Computed values

Compound  Space group  Case  Theory  Isotropic ¹¹B hyperfine coupling a [MHz]  Axial ¹¹B hyperfine coupling b (A∥ = a + 2b) [MHz]  Quadrupole coupling eQVzz/h of ¹¹B [MHz]  Net spin on the atom (in its Voronoi cell) [electrons]
cubic boron nitride (BN)  F-43m  defect pair of a S substitutional on N and a C substitutional on N, charge +1, spin 1/2, about Cs symmetry, nucleus: B with 3 N at 1.54 to 1.55 Å and 1 C at 1.70 Å, 1.7 Å from the atom with the most spin  PBEsol on HSE06 geometries  17.7  10.4  0.56  0.092